Q: What does rSCAN give for InGaN2 (space group P63mc) (at 2 GPa)?
A: The hole mass (harmonic mean over directions) is 0.746 m_e.

Q: What does DFT (PBE) give for InGaO₃ (space group R32) (-1.5% biaxial strain in the (11-20) plane) (remark: doubtful)?
A: The hole mass (harmonic mean over directions) is 1.293 m_e.

Q: What does AM05+U give for CuAlTi₂O₆ (space group R3) (-0.75% biaxial strain in the (0001) plane) (remark: doubtful)?
A: The hole mass (harmonic mean over directions) is 4.661 m_e.

Task: estimate the DFT (PBEsol) result for ordered CdS₀.₅Se₀.₂₅Te₀.₂₅ (space group Cm).
Answer: hole mass (harmonic mean over directions) 0.204 m_e

Task: estimate the vdW-DF-cx result for AlBNAs (space group P6̄m2).
Answer: hole mass (harmonic mean over directions) 0.188 m_e

Q: What does PBE+D3(BJ) give for rhombohedral perovskite LAO (remark: doubtful)?
A: The hole mass (harmonic mean over directions) is 1.654 m_e.

Q: What does r2SCAN meta-GGA give for thallium arsenic selenide (space group R3m)?
A: The hole mass (harmonic mean over directions) is 0.447 m_e.

Task: estimate the GFN1-xTB (tight binding) result for GeSi₂N₄ (space group Cc) (remark: doubtful).
Answer: hole mass (harmonic mean over directions) 2.763 m_e

Task: estimate the r²SCAN+rVV10 result for Pb₄Sb₂S₅Te₂ (space group R3̄m) (-2.4% uniaxial strain along [1-100]).
Answer: hole mass (harmonic mean over directions) 0.134 m_e, energy relative to the unstrained cell 3.327 meV/atom and uniaxial stress, positive in tension -1.591 GPa

Q: What does optB88-vdW give for YSc₂In₂N₅ (space group Imm2) (+2% biaxial strain in the (001) plane, other dimensions held)?
A: The hole mass (harmonic mean over directions) is 0.293 m_e.

Q: What does DFT (PBEsol) give for ordered Hf₀.₂₅Zr₀.₇₅O₂ (space group Amm2) (remark: doubtful)?
A: The hole mass (harmonic mean over directions) is 1.718 m_e.

Task: estimate the DFT-LDA result for SbScO₃ (space group P4mm).
Answer: hole mass (harmonic mean over directions) 0.566 m_e

Task: estimate the GFN1-xTB (tight binding) result for WMoS2Se2 (space group Cm) (+1.2% uniaxial strain along [001]) (remark: doubtful: it relaxed to a cell whose proportions differ from the given one's by over 8%).
Answer: hole mass (harmonic mean over directions) 0.876 m_e, energy relative to the unstrained cell 1.232 meV/atom and uniaxial stress, positive in tension 1.798 GPa

Q: What does DFT (PBEsol) give for ScInGa₂O₆ (space group R3) (+2.4% biaxial strain in the (0001) plane) (remark: doubtful)?
A: The hole mass (harmonic mean over directions) is 2.055 m_e.

Task: estimate the DFT (PBE) result for ordered Mg₀.₅Zn₀.₅WO₄ (space group P2) (+3% biaxial strain in the (001) plane, other dimensions held).
Answer: hole mass (harmonic mean over directions) 2.675 m_e, energy relative to the unstrained cell 15.05 meV/atom and mean in-plane stress, positive in tension 6.635 GPa

Task: estimate the DFT (PBEsol) result for ordered Ge₀.₂₅Si₀.₇₅O₂ (space group C2) (-0.5% uniaxial strain along [010]) (remark: doubtful).
Answer: hole mass (harmonic mean over directions) 2.342 m_e